Computed values

G0W0 from r2SCAN (with r2SCAN's spin-orbit coupling added) run on Bi2Ca6S9 (No. 162) finished: calculated direct QP gap (G₀W₀+SOC) = 2.65 eV, calculated difference between the direct and fundamental band gaps (G0W0+SOC) = 0.00 eV
r2SCAN (on a learned potential's structures, which DFT didn't relax again where its forces were small, with any size correction from that potential's own relaxations) run on F4PrTl (No. 62), ion: F, by: vacancy, directions: 1 finished: migration energy for vacancy-mediated F diffusion along the most favorable pathway = 0.33 eV
r²SCAN run on BiPt2Sb3 (No. 148) finished: G-modulus = 59 GPa, E = 150 GPa
r2SCAN, without spin-orbit coupling, averaged at 300 K, over all directions run on AsInO3 (No. 62) finished: avg. m_h* = 2.71 m_0
rev-vdW-DF2 run on MoNb3Te2 (No. 99) finished: volumetric mass density = 8.24 g cm⁻³, E_hull (compound itself excluded from the hull) = 92 meV atom⁻¹, total DOS at the Fermi energy = 0.99 per eV per atom
r²SCAN run on N21Na2Sb6Sc24 (No. 162) finished: weighted surface energy γ̄ (Wulff shape) = 0.79 J m⁻², Wulff area fraction of the main facet family = 60 %, flatness of the minimum-surface-energy crystal shape = 2.93, elongation of the equilibrium crystal shape = 1, sphericity of the equilibrium crystal shape = 0.71, E_form (5 nm NP) = -1.721 eV per atom
HSE06 (on a learned potential's structures, which DFT didn't relax again where its forces were small, with any size correction from that potential's own relaxations, and in HSE06's lattice) run on K4O4STe (No. 26), ion: Cu, by: interstitial, directions: 1 (remark: here with no correction for the supercell's size) finished: E_m (Cu_i, lowest-barrier path, HSE06) = 0.98 eV
r2SCAN+rVV10 run on Al2Bi2CaMn4O16Pb (No. 6) finished: compression modulus = 112 GPa
r²SCAN run on ErScNi (Pnma) finished: V/N = 20.4 A^3/atom
r²SCAN run on B32ILi8Ti12 (No. 166) finished: volumetric mass density = 3.30 g cm⁻³, E_hull (compound itself excluded from the hull) = 3 meV atom⁻¹, E_coh per atom = 5.94 eV per atom, total DOS at the Fermi energy = 0.13 per eV per atom
r2SCAN+rVV10 run on (10-10) S24Sc4Zr9 surface (No. 162) finished: surface energy γ = 0.91 J m⁻²
r²SCAN run on Ni3OsAs4Se4 (P1), (010) surface, no spin finished: surface energy γ = 0.71 J m⁻²
r2SCAN+rVV10 run on Hg2ITl (No. 63) finished: V/N = 32.9 A^3/atom
r²SCAN run on (311) Al2Rh surface (No. 225) finished: surface energy γ = 1.51 J m⁻²
HSE06, as a correction to r2SCAN+rVV10 run on (001) O5Pb2Te surface (No. 15), against: water finished: HSE06 ionization potential = 6.09 eV, HSE06 electron affinity = 2.74 eV
r²SCAN run on (0001) N6Nb5 surface (No. 193) finished: work function φ = 3.32 eV